Simulation summary

formula, symmetry, method, ΔH_f [eV per atom]
GaMo₄Se₈, "F4̄3m, no. 216", GGA-PBEsol, -0.63